transition-state theory on HSE06-D3(BJ)//r²SCAN+rVV10 run on amorphous SiO2 film surface with an areal OH density of 4.1/nm², reaction O-H* + Ru(EtCp)2 → O-Ru(EtCp)* + EtCpH (Ru(EtCp)2 = bis(ethylcyclopentadienyl)ruthenium) at a full inhibitor layer of phenylphosphonic acid (bound by PhPO3H2 + OH* → PC6H6O3* + H2O; 3.4 per nm²), A = 1.45 nm², P = 10 Pa (remark: not checked against measurements; a structure isn't fully relaxed; from a constrained structure, not a true saddle; one patch of a glass that a learned potential made; the slab has a lower form; with estimated vibrations) finished: log10 of the rate constant of the reaction from the adsorbed state in s⁻¹ (250 °C) = -88.4
transition-state theory on optB88-vdW//r²SCAN+rVV10 run on Si0.5Ge0.5(100) with Si–Ge dimers each carrying OH on the Si and H on the Ge, the OH alternating sides along the row, reaction O-[C3H9Si]* + Ru(EtCp)2 → O-Ru(EtCp)* + [C3H9Si]EtCp (Ru(EtCp)2 = bis(ethylcyclopentadienyl)ruthenium) at a full inhibitor layer of (dimethylamino)trimethylsilane (bound by SiMe3(NMe2) + H* → SiC3H9* + C2H7N; 3.3 per nm²), A = 1.22 nm², P = 10 Pa (remark: not checked against measurements; from a constrained structure, not a true saddle; one random arrangement of the alloy; with estimated vibrations) finished: log10 of the rate constant of the reaction from the adsorbed state in s⁻¹ (250 °C) = -49.3
transition-state theory on rev-vdW-DF2//r²SCAN+rVV10 run on amorphous HfO2 film surface with an areal OH density of 6.7/nm², reaction Hf(NMe2)4 → HfC8H24N4(H)* (in which the surface's O-H bond parts, with what it took from the surface in brackets; Hf(NMe2)4 = tetrakis(dimethylamido)hafnium) at a full inhibitor layer of butanoic acid (bound by nPrCOOH + OH* → C4H7O2* + H2O; 5.0 per nm²), less one molecule per cell,, A = 1.19 nm², P = 10 Pa (remark: not checked against measurements; one patch of a glass that a learned potential made; with estimated vibrations) finished: log10 of the rate constant of the reaction from the adsorbed state in s⁻¹ (250 °C) = -0.8
transition-state theory on HSE06-D3(BJ)//r²SCAN+rVV10 run on amorphous Si3N4 with 4.3 NH2 and 4.3 NH per nm², reaction [C9H21NO3Si]H* + Hf(NMe2)4 → [C9H21NO3Si]Hf(NMe2)3* + HNMe2 (Hf(NMe2)4 = tetrakis(dimethylamido)hafnium) at a full inhibitor layer of (3-aminopropyl)triethoxysilane (bound by APTES → SiC9H22NO3* + H*; 1.7 per nm²), less one molecule per cell,, 1.16 nm² cell, gas at 10 Pa (remark: not checked against measurements; its edge-sharing tetrahedra may be unusually reactive; one patch of a glass that a learned potential made; the slab has a lower form; with estimated vibrations) finished: log10 of the rate constant of the reaction from the adsorbed state in s⁻¹ (250 °C) = -2.4
transition-state theory on HSE06-D3(BJ)//r²SCAN+rVV10 run on amorphous WO3 with 4.1 OH per nm² (a model of tungsten's native oxide), carrying the product of O-H* + Ru(C6H6)(chd) → O-Ru(C6H6)(chd·H)*, reaction Ru(C6H6)(chd·H)* + H2 → RuH(C6H6)* + chd·H2, A = 1.46 nm², P = 10 Pa (remark: not checked against measurements; a lower path may exist; one patch of a glass that a learned potential made; with estimated vibrations) finished: log10 of the rate constant of the reaction from the adsorbed state in s⁻¹ (250 °C) = 6.9
transition-state theory on rev-vdW-DF2//r²SCAN+rVV10 run on bare ruthenium(0001), reaction [C4H9S]* + Al(iBu)3 → iBu* + [C4H9S]Al(iBu)2 (Al(iBu)3 = triisobutylaluminium) at a full inhibitor layer of butanethiol (bound by BuSH → C4H9S* + ½ H2; 5.7 per nm²), less one molecule per cell,, A = 1.57 nm², P = 10 Pa (remark: not checked against measurements; a higher saddle may lie on the way; an inhibitor lifts off the surface, over an unknown barrier; an unconfirmed saddle; with estimated vibrations) finished: log10 of the rate constant of the reaction from the adsorbed state in s⁻¹ (250 °C) = -7.3
transition-state theory on optB88-vdW//r²SCAN+rVV10 run on bare Cu(111), reaction [C2F3O2]* + Ru(tmm)(CO)3 → [C2F3O2]Ru(tmm)(CO)2* + CO (Ru(tmm)(CO)3 = tricarbonyl(trimethylenemethane)ruthenium) at a full inhibitor layer of CF3COOH (bound by CF3COOH → C2O2F3* + ½ H2; 6.1 per nm²), 1.48 nm² cell, gas at 10 Pa (remark: not checked against measurements; a higher saddle may lie on the way; a spectator ligand has slipped on or left its metal; with estimated vibrations) finished: log10 of the rate constant of the reaction from the adsorbed state in s⁻¹ (250 °C) = -10.9, log10 of the reaction probability per collision (250 °C) = -25.3
transition-state theory on optB88-vdW//r²SCAN+rVV10 run on clean TiN(100), reaction Mo(CO)6 → Mo(CO)5* + CO* at a full inhibitor layer of trimethoxy(propyl)silane (bound by Si(nPr)(OMe)3 → SiC5H13O2* + CH3O*; 1.7 per nm²), A = 1.78 nm², P = 10 Pa (remark: not checked against measurements; an unconfirmed saddle; with estimated vibrations) finished: log10 of the rate constant of the reaction from the adsorbed state in s⁻¹ (250 °C) = 4.8